First-principles data

SiO2(101) (α-cristobalite, 4.9 single silanols/nm²), reaction O-Y(MeCp)2* + H2O → O-Y(MeCp)(OH)* + MeCpH (co-reactant's ligand exchange; following O-H* + Y(MeCp)3 → O-Y(MeCp)2* + MeCpH; the grafted Y is bonded to one O and one OH of the surface), 1.63 nm² surface cell by transition-state theory on RPBE//r2SCAN+rVV10 (remark: r2SCAN+rVV10 missed its lab check on barriers) → log10 surface reaction rate constant (s⁻¹, from the adsorbed state, 400 °C) 6.8